DFT results

Compound & Symmetry & Method & Remark & Magnetic moment [μB/atom] \\
\hline
triclinic Au2Si3Bi & P1, #1 & DFT (r2SCAN) & - & 0.0 \\
Y4Sc5Zr2Rh9B16 & P6/mmm & DFT (PBEsol) & - & 0.0 \\
AgZnAlO3 & P21/m & DFT (r2SCAN) & - & 0.0 \\
monoclinic VMnCuSe4 & Pm, #6 & r2SCAN+rVV10 & - & 0.7 \\
cubic Mn4Li6TeF12 & I-43m, #217 & r2SCAN+U & - & 0.0 \\
cubic silica & Pa-3, #205 & r2SCAN0 & - & 0.0 \\
CaB2TeO6 & P-1 & DFT (r2SCAN) & - & 0.0 \\
monoclinic GaAu3O4 & C2, #5 & DFT (r2SCAN) & - & 0.0 \\
tetragonal Ga2TaGe2 & I4/mmm, #139 & DFT (r2SCAN) & - & 0.0 \\
Ca3RuCu2 & Cmcm & DFT (r2SCAN) & - & 0.0 \\
orthorhombic NbZrThSb & Cmcm, #63 & DFT (r2SCAN) & - & 0.0 \\
trigonal ScCa3 & P-3, #147 & DFT (r2SCAN) & - & 0.0 \\
Cu25Al7 & Fm-3m & DFT (r2SCAN) & - & 0.0 \\
rhombohedral Co3YSi & R-3m, #166 & DFT (r2SCAN) & - & 0.2 \\
monoclinic Ti5Si2O & P2_1/m, #11 & DFT (r2SCAN) & the magnetic order is undecided & 0.0 \\
K2Nb4O11 & P1 & DFT (PBEsol) & - & 0.0 \\
rhombohedral Co2Mn2Si & R-3m, #166 & DFT (r2SCAN) & - & 0.0 \\
orthorhombic TiAgNS & Pmmn, #59 & r2SCANh & - & 0.0 \\
trigonal terbium trihydride & P-3c1, #165 & DFT (r2SCAN) & 4f moments left out & 0.0 \\
InGa3N4 & Pmc21 & DFT (r2SCAN) & - & 0.0 \\
FePd2Be3 & P4/mmm & DFT (PBEsol) & the magnetic order is undecided & 0.0 \\
tetragonal Cd4As2IBr & I-42m, #121 & r2SCAN+rVV10 & - & 0.0 \\
cubic Pd4TiSc3Sb4 & P-43m, #215 & DFT (r2SCAN) & the magnetic order is undecided & 0.1 \\
tetragonal Mg7B & I4/mmm, #139 & DFT (r2SCAN) & - & 0.0 \\